DFT results

formula & space group & functional & theoretical band gap [eV] & lab value \\
\hline
MnFeO3 & C2/m & r2SCAN+U & 1.28 & - \\
cubic perovskite potassium metatantalate & - & HSE06 & 3.58 & band gap 3.5 eV (perovskite, approximate) \\
Mg$_3$Cs$_4$Br$_4$Cl$_6$ & Cmce, No. 64 & PBE0 & 6.29 & - \\
FeSbTe & P2$_1$/c, No. 14 & HSE06 & 0.00 & - \\
MgP$_4$ (magnesium tetraphosphide) & P2$_1$/c, No. 14 & HSE06 & 1.19 & - \\
tantalum chromium germanide TaCrGe & P$\bar{6}$2m, No. 189 & r2SCAN & 0.00 & - \\
Bi$_2$Ti$_2$O$_7$ (bismuth pyrotitanate) & Ima2, No. 46 & r2SCANh & 3.71 & Bi2Ti2O7 (Fd-3m): band gap 2.9 eV (powder) \\
magnesium cadmium sulfide MgCdS$_2$ & P3m1, No. 156 & r2SCAN+rVV10 & 2.02 & - \\